Simulation summary

When NiMg$_{2}$O$_{4}$ (Imma) is calculated with BEEF-vdW, the V/N is 11 Å³/atom. We ran HSE06+D3(BJ) on C$_{6}$H$_{3}$Cl$_{2}$NO$_{2}$ (P2$_{1}$/m) (at a pressure of 2 GPa) (remark: doubtful) and found that its reciprocal of the direction-averaged inverse hole effective mass is 3.178 m0. We ran HSE06 on SnZnSb$_{2}$ (I$\bar{4}$2d) ((110) in-plane biaxial strain of -1%) and found that its V/N is 31 Å³/atom. We ran LDA on MgCd$_{3}$S$_{2}$Se$_{2}$ (Cmmm) (uniaxial [010] strain of +0.5%) and found that its energy relative to the unstrained structure is 0.139 meV per atom and its uniaxial stress (+ tensile, − compressive) is 0.592 GPa. We ran rev-vdW-DF2 on ScGeSbS4 (R3m) and found that its enthalpy of formation is -0.9 eV/atom. We ran r2SCAN on Ga$_{2}$Mn$_{2}$Y (P4/nmm) (remark: doubtful) and found that its DOS within ~0.2 eV of E$_{F}$ is 0.575 states/eV per atom. We ran PET-OMAD-S (machine-learned potential) on TiMg$_{2}$O$_{4}$ (Imma) ((010) in-plane biaxial strain of -2.4%) and found that its V/N is 10 Å³/atom. When Be$_{4}$KAs$_{3}$ (P4/mmm) is calculated with HSE06, the theoretical lowest direct bandgap is 1.528 eV and the reciprocal of the direction-averaged inverse hole effective mass is 0.280 m0. When Al$_{5}$GaP$_{5}$N (P3m1) is calculated with revM06, the theoretical lowest direct bandgap is 2.790 eV. We ran PET-OMat-S (machine-learned potential) on Ni$_{6}$CrHf (Pmm2) and found that its shear modulus (VRH average) is 79.50 GPa, its modulus of elasticity (Hill average) is 208.2 GPa, its ω$_{max}$(Γ) of the simulation cell is 281.1 1/cm, its Hill-averaged Poisson ratio is 0.310, its speed of sound (longitudinal, polycrystalline) is 5.326 km/s and its polycrystalline shear wave velocity is 2.797 km/s. We ran PET-OMat-S (machine-learned potential) on AuFe$_{2}$MoN (P4/mmm) and found that its shear modulus (VRH average) is 69.34 GPa, its modulus of elasticity (Hill average) is 184.1 GPa, its elastic stiffness c11 is 244.0 GPa, its elastic stiffness c12 is 149.1 GPa, its elastic stiffness c13 is 104.8 GPa and its elastic stiffness c33 is 419.7 GPa. When TaNbInSi (P-3m1) is calculated with PBEsol, the density is 9.223 g/cm^3, the mean NN distance is 2.574 Å, the lattice constant a is 3.518 Å, the lattice parameter c is 14.01 Å and the ⟨d$_{NN}$⟩ (Si site, 6-fold coordination) is 2.456 Å. When Cd$_{2}$Cu$_{2}$Ba$_{2}$O$_{5}$ (C2/m) is calculated with GAM, the reciprocal of the direction-averaged inverse hole effective mass is 2.802 m0. When ordered CdSnS0.5Se0.5Te (#160) (on the lattice of Sn2Pb2SSeTe2) is calculated with PBEsol, the mean NN distance is 3.022 Å and the ⟨d$_{NN}$⟩ (Cd site, 6-fold coordination) is 3.021 Å. We ran PBEsol on MgCdHg2Se4 (P4mm) and found that its enthalpy of formation is -0.5 eV/atom. We ran optB88-vdW on Mn$_{2}$P (P6$_{3}$/mmc) and found that its enthalpy of formation is -0.2 eV/atom. When Cr3Ge (Fm-3m) (+0.5% biaxial strain in the (111) plane) is calculated with HSE06, the theoretical electronic band gap is 0.0 eV. In the lab, unstrained Cr3Ge (A15, Pm-3n) shows a band gap of 0 eV (a metal, no gap). We ran PBEsol on scheelite-type TcKO$_{4}$ ((001) in-plane biaxial strain of +0.8%) and found that its m$_{e}$* is 2.58 m0. When MoFeCoGe (F-43m) is calculated with LDA, the enthalpy of formation is 0.0 eV/atom. We ran SG4 on SrIr3Ga2 (P6/mmm) and found that its theoretical electronic band gap is 0.0 eV. When HgSn$_{2}$Pb$_{3}$S$_{6}$ (C2/m) is calculated with PET-OMAD-S (machine-learned potential), the enthalpy of formation is -0.4 eV/atom. When Ge$_{2}$ZrTiO$_{6}$ (Pm) is calculated with HSE06, the enthalpy of formation is -2.4 eV/atom. When Ba2LaRuO6 (P-1) is calculated with vdW-DF-cx (remark: doubtful: it includes the strain energy of another functional's geometry), the enthalpy of formation is -2.7 eV/atom. When Cu$_{2}$PtFe (I$\bar{4}$m2) is calculated with MACE-MPA-0 (machine-learned potential), the enthalpy of formation is -0.1 eV/atom. We ran WC on β-brass (CuZn) (Pm-3m) (-0.75% biaxial strain in the (111) plane) and found that its DOS within ~0.2 eV of E$_{F}$ is 0.242 states/eV per atom, its Fermi velocity averaged over the Fermi surface is 13.00 10⁵ m/s, its energy relative to the unstrained structure is 1.441 meV per atom and its average in-plane stress (tensile positive) is -2.157 GPa. We ran rSCAN on BiAlO$_{3}$ (P$\bar{3}$m1) (remark: doubtful: it includes the strain energy of another functional's geometry) and found that its enthalpy of formation is -1.8 eV/atom. We ran PBEsol on CuSrBaAsO (Cm) (remark: doubtful: a label or description may not fit the structure that was computed) and found that its relative energy taking the Pm atomic ordering with 57% unlike-species pairs as zero is 3.277 meV per atom. We ran r2SCAN on CuBS$_{2}$ (P2$_{1}$) and found that its reciprocal of the direction-averaged inverse hole effective mass is 1.430 m0. We ran PBEsol on Ir$_{2}$MnV (P4/mmm) (remark: doubtful) and found that its speed of sound (longitudinal, polycrystalline) is 5.773 km/s, its polycrystalline shear wave velocity is 3.323 km/s and its Debye temperature derived from elastic moduli is 466.8 K. We ran PBEsol+D3 on Sr3Ge2O7 (I4/mmm) and found that its theoretical lowest direct bandgap is 1.974 eV. When Ni$_{3}$P$_{2}$ (P$\bar{4}$m2) is calculated with r2SCAN+rVV10, the enthalpy of formation is -0.4 eV/atom. When In$_{2}$ZnMg$_{3}$P$_{2}$N$_{8}$ (P1) is calculated with r2SCANh, the theoretical lowest direct bandgap is 3.014 eV.